Within PBEsol, AlCo4Ti5 [P4/mmm] is found to have a V/N of 13.4 A^3/atom.

PdPtSe4 [C2/m] was studied in rVV10, where its V/N equals 21.4 A^3/atom.

Within PET-OMat-S (machine-learned potential), Cd4ZnS5 [I-4] is found to have a V/N of 24.8 A^3/atom.

AsK4P3Si2 [Cm] was studied in r2SCAN, where its V/N equals 27.8 A^3/atom.

Within PBEsol, Ir4Ru [R-3m] is found to have a V/N of 13.9 A^3/atom.

Within HSE06, Cu2Ge3O8 [C2/m] (remark: not the ground state) is found to have a V/N of 10.3 A^3/atom.

Within PBEsol, Ca2Cu3O5 [Cmmm] is found to have a V/N of 11.6 A^3/atom.

Within HSE06, CaS2 [Immm] is found to have a V/N of 23.5 A^3/atom.